amorphous InGaO_x (In/Ga = 1/2), O atom (bonded to 3 Ga; 2.51 Å from the defect) at interstitial H (charge +1; as a hydroxyl; nearest metals Ga at 2.4 Å, In at 2.5 Å, Ga at 2.6 Å, In at 2.7 Å and Ga at 2.8 Å) | LAK on r²SCAN geometries (remark: such values missed their lab check; a learned potential made the glass) | ¹⁷O quadrupole coupling C_Q (eQV_zz/h): 6.15 MHz
amorphous In-Ga oxide (In:Ga = 2:1), O atom (bonded to 1 In and 2 Ga; 2.46 Å from the defect) at interstitial H (charge -1; as H on metal; nearest metals Ga at 1.5 Å, Ga at 2.6 Å, Ga at 2.9 Å, In at 2.9 Å and In at 3.3 Å) | HSE06 on r²SCAN geometries (remark: such values missed their lab check; a learned potential made the glass; usually not the lowest form at this charge; includes a lasting rearrangement of the glass) | ¹⁷O quadrupole coupling C_Q (eQV_zz/h): 6.00 MHz
amorphous In-Ga-Zn oxide (In:Ga:Zn = 3:1:2), O atom (neighbours Ga at 1.83 Å (which has 4 O), Ga at 2.02 Å (4 O), Zn at 2.12 Å (4 O), In at 2.14 Å (5 O); 1.69 Å from the defect) at an O vacancy (charge +2; the missing O was bonded to 1 In, 1 Ga and 2 Zn; nearest metals Ga at 1.9 Å, In at 2.4 Å, Zn at 2.4 Å, Zn at 2.9 Å and Zn at 3.0 Å) | r²SCAN (remark: such values missed their lab check; a learned potential made the glass; includes a lasting rearrangement of the glass; the sign means little, as η is near 1) | ¹⁷O quadrupole coupling C_Q (eQV_zz/h): -2.66 MHz | quadrupolar asymmetry: 0.84
amorphous mixed oxide of indium, gallium and zinc in the atomic proportions 3:2:1, O atom (bonded to 3 In and 1 Ga; to 2 In and 1 Ga without the defect; 3.58 Å from the defect) at interstitial H (charge -1; as H on metal; nearest metals Ga at 1.8 Å, In at 2.0 Å, Zn at 2.4 Å, In at 2.5 Å and Ga at 2.8 Å) | HSE06 on r²SCAN geometries (remark: such values missed their lab check; a learned potential made the glass; usually not the lowest form at this charge; includes a lasting rearrangement of the glass) | ¹⁷O quadrupole coupling C_Q (eQV_zz/h): 3.83 MHz
glassy InGaZnO4, O atom (bonded to 1 In and 2 Ga; 3.12 Å from the defect) at an O vacancy holding two H (charge +2; as one H on metal and a hydroxyl; the missing O was bonded to 3 In and 1 Ga; nearest metals In at 2.1 Å, In at 2.2 Å, Ga at 2.3 Å, In at 2.4 Å and Ga at 3.4 Å) | HSE06 on r²SCAN geometries (remark: such values missed their lab check; a learned potential made the glass) | ¹⁷O quadrupole coupling C_Q (eQV_zz/h): 3.30 MHz
amorphous In-Zn oxide (In:Zn = 1:3), O atom (bonded to 4 Zn; 3.06 Å from the defect) at an O vacancy (charge +2; the missing O was bonded to 2 In and 1 Zn; nearest metals In at 2.3 Å, Zn at 2.3 Å, In at 2.7 Å, Zn at 2.8 Å and Zn at 2.9 Å) | r²SCAN (remark: such values missed their lab check; a learned potential made the glass) | ¹⁷O quadrupole coupling C_Q (eQV_zz/h): 1.73 MHz | quadrupolar asymmetry: 0.36
amorphous In-Ga-Zn oxide (In:Ga:Zn = 1:1:2), O atom (bonded to 1 In, 1 Ga and 2 Zn at 1.92 to 2.19 Å), defect-free, quenched sample 1 | r²SCAN (remark: such values missed their lab check; a learned potential made the glass) | ¹⁷O quadrupole coupling C_Q (eQV_zz/h): 2.39 MHz | quadrupolar asymmetry: 0.88
amorphous In-Zn oxide (In:Zn = 5:1), O atom (bonded to 3 In and 1 Zn; 3.20 Å from the defect) at interstitial H (charge +1; as a hydroxyl; nearest metals Zn at 2.2 Å, In at 2.5 Å, In at 2.5 Å, Zn at 2.7 Å and In at 2.8 Å) | LAK on r²SCAN geometries (remark: such values missed their lab check; a learned potential made the glass) | ¹⁷O quadrupole coupling C_Q (eQV_zz/h): -1.66 MHz
amorphous mixed oxide of indium, gallium and zinc in the atomic proportions 2:2:1, O atom (bonded to 2 In and 1 Ga; 2.20 Å from the defect) at interstitial H (charge -1; as H on metal; nearest metals Ga at 1.8 Å, In at 1.9 Å, Ga at 2.8 Å, In at 3.1 Å and In at 3.3 Å) | r²SCAN (remark: such values missed their lab check; a learned potential made the glass; usually not the lowest form at this charge) | ¹⁷O quadrupole coupling C_Q (eQV_zz/h): 4.36 MHz | quadrupolar asymmetry: 0.52
amorphous mixed oxide of indium, gallium and zinc in the atomic proportions 2:1:3, O atom (bonded to 3 In and 1 Ga at 1.91 to 2.34 Å), quenched structure 1, no defects | r²SCAN with semicore states (remark: such values missed their lab check; a learned potential made the glass) | ¹⁷O quadrupole coupling C_Q (eQV_zz/h): 2.57 MHz
amorphous mixed oxide of indium, gallium and zinc in the atomic proportions 2:1:1, O atom (bonded to 3 In; 2.70 Å from the defect) at interstitial H (charge -1; as a hydroxyl; nearest metals Ga at 2.4 Å, Ga at 2.7 Å, In at 2.7 Å, Ga at 2.8 Å and Ga at 3.1 Å) | LAK on r²SCAN geometries (remark: such values missed their lab check; a learned potential made the glass; the structure isn't a minimum in HSE06; it may ionize in a larger cell; metals trap two of the electrons, and in HSE06 such forms are almost never as stable as charge +1) | ¹⁷O quadrupole coupling C_Q (eQV_zz/h): 3.28 MHz
amorphous In-Ga-Zn oxide (In:Ga:Zn = 1:1:4), O atom (bonded to 4 Zn; 3.41 Å from the defect) at an O vacancy (charge 0; the missing O was bonded to 4 Zn; nearest metals Zn at 1.5 Å, Zn at 1.8 Å, Zn at 1.9 Å, Zn at 2.8 Å and Zn at 3.3 Å) | r²SCAN (remark: such values missed their lab check; a learned potential made the glass) | ¹⁷O quadrupole coupling C_Q (eQV_zz/h): -2.74 MHz | quadrupolar asymmetry: 0.45
amorphous mixed oxide of indium, gallium and zinc in the atomic proportions 3:1:1, O atom (bonded to 2 In and 1 Ga at 1.85 to 2.10 Å), quenched structure 1, no defects | r²SCAN with semicore states (remark: such values missed their lab check; a learned potential made the glass) | ¹⁷O quadrupole coupling C_Q (eQV_zz/h): 4.52 MHz
amorphous mixed oxide of indium, gallium and zinc in the atomic proportions 1:3:6, O atom (bonded to 1 Ga and 3 Zn; 3.29 Å from the defect) at an O vacancy holding one H (charge +1; as H on metal; the missing O was bonded to 1 Ga and 3 Zn; nearest metals Zn at 1.7 Å, Zn at 1.9 Å, Zn at 2.2 Å, Ga at 2.9 Å and Zn at 2.9 Å) | LAK on r²SCAN geometries (remark: such values missed their lab check; a learned potential made the glass) | ¹⁷O quadrupole coupling C_Q (eQV_zz/h): -3.99 MHz
amorphous mixed oxide of indium, gallium and zinc in the atomic proportions 5:1:6, O atom (neighbours In at 2.07 Å (which has 5 O), In at 2.07 Å (5 O), In at 2.12 Å (5 O); 2.74 Å from the defect) at an O vacancy (charge +2; the missing O was bonded to 1 In, 1 Ga and 1 Zn; nearest metals Zn at 2.4 Å, Ga at 2.7 Å, In at 2.8 Å, Zn at 3.2 Å and Zn at 3.3 Å) | r²SCAN (remark: such values missed their lab check; a learned potential made the glass) | ¹⁷O quadrupole coupling C_Q (eQV_zz/h): 4.07 MHz | quadrupolar asymmetry: 0.36
amorphous In-Ga-Zn oxide (In:Ga:Zn = 10:1:1), O atom (bonded to 4 In at 2.15 to 2.26 Å), defect-free, quenched sample 1 | r²SCAN with semicore states (remark: such values missed their lab check; a learned potential made the glass) | ¹⁷O quadrupole coupling C_Q (eQV_zz/h): 1.79 MHz
amorphous GaZnO_x (Ga/Zn = 1/2), O atom (bonded to 4 Zn; 2.94 Å from the defect) at an O vacancy holding one H (charge +1; as H on metal; the missing O was bonded to 4 Zn; nearest metals Zn at 1.8 Å, Zn at 2.0 Å, Zn at 2.5 Å, Zn at 3.0 Å and Ga at 3.0 Å) | HSE06 on r²SCAN geometries (remark: such values missed their lab check; a learned potential made the glass) | ¹⁷O quadrupole coupling C_Q (eQV_zz/h): 2.33 MHz
glassy Ga2O3, O atom (bonded to 3 Ga at 1.83 to 1.96 Å), quenched structure 3, no defects | LAK on r²SCAN geometries (remark: such values missed their lab check; a learned potential made the glass) | ¹⁷O quadrupole coupling C_Q (eQV_zz/h): 5.40 MHz
glassy In2O3, O atom (bonded to 3 In; 2.79 Å from the defect) at interstitial H (charge -1; as a hydroxyl; nearest metals In at 2.6 Å, In at 2.7 Å, In at 2.7 Å, In at 3.2 Å and In at 3.2 Å) | r²SCAN (remark: such values missed their lab check; a learned potential made the glass; it may ionize in a larger cell; metals trap two of the electrons, and in HSE06 such forms are almost never as stable as charge +1; includes a lasting rearrangement of the glass) | ¹⁷O quadrupole coupling C_Q (eQV_zz/h): 4.43 MHz | quadrupolar asymmetry: 0.59
amorphous InGaO_x (In/Ga = 1/1), O atom (bonded to 3 In and 1 Ga; 3.31 Å from the defect) at an O vacancy holding two H (charge 0; as two H on metals; the missing O was bonded to 1 In and 2 Ga; nearest metals Ga at 1.9 Å, Ga at 2.0 Å, In at 2.2 Å, In at 3.2 Å and Ga at 3.2 Å) | LAK on r²SCAN geometries (remark: such values missed their lab check; a learned potential made the glass) | ¹⁷O quadrupole coupling C_Q (eQV_zz/h): -1.91 MHz
amorphous InGaO_x (In/Ga = 1/5), O atom (bonded to 1 In and 2 Ga at 1.84 to 2.12 Å), quenched structure 1, no defects | r²SCAN (remark: such values missed their lab check; a learned potential made the glass) | ¹⁷O quadrupole coupling C_Q (eQV_zz/h): 6.85 MHz | quadrupolar asymmetry: 0.20
amorphous InZnO_x (In/Zn = 1/1), O atom (bonded to 3 In and 1 Zn at 2.05 to 2.39 Å), quenched structure 4, no defects | HSE06 on r²SCAN geometries (remark: such values missed their lab check; a learned potential made the glass) | ¹⁷O quadrupole coupling C_Q (eQV_zz/h): 2.54 MHz
amorphous InGaO_x (In/Ga = 3/1), O atom (bonded to 3 In and 1 Ga at 1.93 to 2.22 Å), quenched structure 3, no defects | HSE06 on r²SCAN geometries (remark: such values missed their lab check; a learned potential made the glass) | ¹⁷O quadrupole coupling C_Q (eQV_zz/h): -3.66 MHz
amorphous mixed oxide of indium, gallium and zinc in the atomic proportions 1:2:1, O atom (bonded to 2 In and 2 Zn at 1.97 to 2.21 Å), quenched structure 4, no defects | LAK on r²SCAN geometries (remark: such values missed their lab check; a learned potential made the glass) | ¹⁷O quadrupole coupling C_Q (eQV_zz/h): 2.78 MHz
amorphous GaZnO_x (Ga/Zn = 5/1), O atom (bonded to 2 Ga and 2 Zn at 1.85 to 2.38 Å), quenched structure 2, no defects | r²SCAN (remark: such values missed their lab check; a learned potential made the glass) | ¹⁷O quadrupole coupling C_Q (eQV_zz/h): -4.60 MHz | quadrupolar asymmetry: 0.21
amorphous mixed oxide of indium, gallium and zinc in the atomic proportions 2:3:1, O atom (bonded to 3 In; 3.34 Å from the defect) at interstitial H (charge -1; as a hydroxyl; nearest metals Zn at 2.4 Å, In at 2.5 Å, In at 2.5 Å, In at 2.6 Å and In at 2.9 Å) | HSE06 on r²SCAN geometries (remark: such values missed their lab check; a learned potential made the glass; metals trap two of the electrons, and in HSE06 such forms are almost never as stable as charge +1; includes a lasting rearrangement of the glass) | ¹⁷O quadrupole coupling C_Q (eQV_zz/h): -4.41 MHz
amorphous mixed oxide of indium, gallium and zinc in the atomic proportions 5:1:3, O atom (bonded to 2 In and 2 Zn; 3.89 Å from the defect) at interstitial H (charge +1; as a hydroxyl; nearest metals Zn at 2.6 Å, In at 2.8 Å, Zn at 2.8 Å, In at 2.9 Å and Ga at 3.0 Å) | LAK on r²SCAN geometries (remark: such values missed their lab check; a learned potential made the glass; includes a lasting rearrangement of the glass) | ¹⁷O quadrupole coupling C_Q (eQV_zz/h): -2.46 MHz